{"compound": "SiH₃SiH₂/Si-terminated Mo₃Si(110) with an Cl precoverage of 4.4 nm⁻²", "system": "in-plane cell area 1.35 nm²", "method": "RPBE//rev-vdW-DF2", "remark": "the same calculation in rev-vdW-DF2 missed its lab check on clean surfaces; the layer rearranges into a higher form than its reference, and a lower one may exist; an adsorbate has partly split; an adsorbed state may be short-lived", "formation energy (against SiH4(g) and H2(g)) [eV]": -1.09, "change in adsorption energy from the clean surface (positive if weaker) [eV]": -0.02}
{"compound": "CHCHN* on NiSi(010) (Ni/Si termination, cell with b < a < c)", "method": "optB88-vdW//rev-vdW-DF2", "remark": "the same calculation in rev-vdW-DF2 missed its lab check", "formation energy (against CH4(g), NH3(g) and H2(g)) [eV]": 2.01}
{"compound": "adsorbed COOH on Mo(321) with preadsorbed N(CH₃)₂ at 3.6 per nm²", "system": "in-plane cell area 1.11 nm²", "method": "r2SCAN+rVV10//rev-vdW-DF2", "remark": "the same calculation in rev-vdW-DF2 missed its lab check on clean surfaces", "formation energy (against H2O(g), CH4(g) and H2(g)) [eV]": 0.47, "change in adsorption energy from the clean surface (positive if weaker) [eV]": 0.05}
{"compound": "H interstitial near the Ge(001) interface with GeO₂", "system": "0.3 Å into the amorphous GeO2 from interface 2, bonded to 1 O at charge +1, bonded to 1 O at charge -1, Fermi level at the VBM of Ge, against H2 molecules", "method": "HSE", "remark": "one site in one model; includes a wider rearrangement of the stack; the H stays a proton, with its electrons on the stack's own atoms; not checked against measurements", "formation energy (charge -1) [eV]": 1.27}